Calculated properties

We ran r²SCAN on interstitial H near the interface of SiO2 on relaxed Si0.25Ge0.75(001) (1.0 Å into the amorphous SiO2 from interface 2, bonded to 1 Ge + 1 Si at charge +1, bonded to 1 Si at charge -1) (remark: one site in one model; its depth differs with its charge; the same calculation in HSE06 missed its lab check) and found that its ε(+1/-1) − E_VBM, Si0.25Ge0.75 is 0.25 eV.